{"compound": "In2IClBr4", "space_group": "No. 1", "method": "LDA", "remark": "doubtful", "mean electron effective mass [electron masses]": 0.31}
{"compound": "CsRbLi2S2 (cesium rubidium lithium sulfide)", "space_group": "No. 99", "method": "LDA", "formation energy [eV per atom]": -1.3}
{"compound": "K4RbCsTe2H2", "space_group": "No. 139", "method": "PET-MAD-S 1.6 (machine-learned potential)", "volume [Å³ per atom]": 33}
{"compound": "In3VSe4 (indium vanadium selenide)", "space_group": "No. 217", "method": "LDA", "volume [Å³ per atom]": 26}
{"compound": "KHBr2", "space_group": "C2/c", "method": "PBEsol", "remark": "without LO-TO splitting", "highest zone-center phonon frequency [cm⁻¹]": 1108}
{"compound": "intermetallic ZrTa2Rh9", "space_group": "No. 164", "method": "PBEsol", "remark": "without LO-TO splitting", "highest zone-center phonon frequency [cm⁻¹]": 255}
{"compound": "KMgCuS2", "space_group": "P2/c", "system": "at 4.5 GPa", "method": "HISS", "lowest optical phonon at the zone centre (negative if imaginary) [cm⁻¹]": 46.95}
{"compound": "AlB4N3P2", "space_group": "No. 44", "method": "PBEsol", "transverse speed of sound in a polycrystal [km/s]": 6.221, "elastic Debye temperature [K]": 980.6}